Calculated properties

compound  space group  theory  heat of formation [eV per atom]
Cu5NiPt4  C2/m, no. 12  BEEF-vdW  -0.11
HfTa4W5  P4/mmm, no. 123  mBEEF  -0.05